rhombohedral Bi₃S₄ (#166) by optB86b-vdW => formation energy from the elements -0.33 eV atom⁻¹
rhombohedral KLaO₂ (#166) by r2SCAN+rVV10 => formation energy from the elements -2.92 eV atom⁻¹
Ba2CoReO6 (Fm-3m) by r2SCAN+U => formation energy from the elements -2.43 eV atom⁻¹
orthorhombic Hg₂CdSe₂S (#44) by r2SCAN+rVV10 => formation energy from the elements -0.39 eV atom⁻¹
triclinic SrFeN₂ (#2) by DFT (r2SCAN) => formation energy from the elements -0.57 eV atom⁻¹
tetragonal Cd₃BeSe₄ (#121) by r2SCAN+rVV10 => formation energy from the elements -0.76 eV atom⁻¹
hexagonal LiAgGa (#187) by DFT (r2SCAN) => formation energy from the elements -0.21 eV atom⁻¹
orthorhombic BaSrCaP₂ (#36) by r2SCAN+rVV10 => formation energy from the elements -1.28 eV atom⁻¹
triclinic Y₂MoO₃(SeO₃)₃ (#2) by r2SCAN+rVV10 => formation energy from the elements -2.12 eV atom⁻¹
Ta5Re3 (P4/mmm) by DFT (r2SCAN) => formation energy from the elements -0.44 eV atom⁻¹
orthorhombic LiZnAsO₄ (#74) by DFT (r2SCAN) => formation energy from the elements -1.64 eV atom⁻¹
In6MoO12 (R-3) by hybrid DFT (HSE06) => formation energy from the elements -1.65 eV atom⁻¹
orthorhombic ScNiB₂ (#62) by DFT (r2SCAN) => formation energy from the elements -0.70 eV atom⁻¹
BaGeS3 (P21/c) by DFT (r2SCAN) => formation energy from the elements -1.30 eV atom⁻¹
tetragonal Ti₃Si₂ (#127) by DFT (r2SCAN) => formation energy from the elements -0.79 eV atom⁻¹
trigonal Li₄V₂F₉ (#165) by DFT (r2SCAN) => formation energy from the elements -3.19 eV atom⁻¹
rhombohedral tricalcium tungstate (#148) by DFT (r2SCAN) => formation energy from the elements -3.07 eV atom⁻¹; vs lab value: Ca3WO6 (P21/c): formation enthalpy = -2933 kJ/mol (298 K)
rhombohedral Ni₃InSnSe₂ (#166) by DFT-PBEsol => formation energy from the elements -0.35 eV atom⁻¹
hexagonal La₄Pt₃Te (#194) by r2SCAN+rVV10 => formation energy from the elements -1.35 eV atom⁻¹
Ca2PCl (R-3m) by r2SCAN+rVV10 => formation energy from the elements -1.96 eV atom⁻¹
tetragonal ZrNbSn (#139) by DFT (r2SCAN) => formation energy from the elements -0.47 eV atom⁻¹
tetragonal Cd₂GeSe₄ (#121) by hybrid DFT (HSE06) => formation energy from the elements -0.57 eV atom⁻¹
cubic LiSn (#227) by r2SCAN+rVV10 => formation energy from the elements -0.16 eV atom⁻¹; vs lab value: LiSn (ζ): formation enthalpy = -70.2 kJ/mol
monoclinic Ta₂O₂(Se₂O₅)(SeO₃)₂ (#7) by r2SCAN+rVV10 => formation energy from the elements -1.65 eV atom⁻¹
orthorhombic CaNb₂O₄ (#57) by r2SCANh => formation energy from the elements -2.94 eV atom⁻¹
tetragonal CaCo₂Ge₂ (#139) by DFT (r2SCAN) => formation energy from the elements -0.41 eV atom⁻¹
orthorhombic AgCNO (#63) by rev-vdW-DF2 => formation energy from the elements 0.35 eV atom⁻¹
tetragonal ScNiBC (#129) by DFT (r2SCAN) => formation energy from the elements -0.64 eV atom⁻¹
LuZnPO (R-3m) by DFT (r2SCAN) => formation energy from the elements -2.02 eV atom⁻¹
β′-diarsenic tritelluride by r2SCAN+rVV10 => formation energy from the elements 0.01 eV atom⁻¹; vs lab value: As2Te3 (C2/m): formation enthalpy = -9 kcal/mol (298 K)
tetragonal ordered GaSb₀.₇₅P₀.₂₅ (#121) by r2SCAN+rVV10 => formation energy from the elements -0.25 eV atom⁻¹
monoclinic Ta₆SiC₃ (#11) by DFT (r2SCAN) => formation energy from the elements -0.51 eV atom⁻¹